First-principles data

DFT (r2SCAN) predicts that Os at the Si position (OsSi) in 4H-silicon carbide (polytype 4H, defect charge 0, Si position with 4-fold C coordination at 1.89-1.90 Å) (remark: such values missed their lab check) has an initial-state C 1s core-level binding-energy shift relative to the perfect crystal (single atom 2.0 Å from the defect center, lower value of the 2 inequivalent sites at that distance) of 0.20 eV and a carbon 1s initial-state chemical shift in binding energy, referenced to the perfect lattice and averaged over the 3 atoms in the higher-valued of 2 distinct sets lying 2.0 Å from the centre of the defect of 0.36 eV.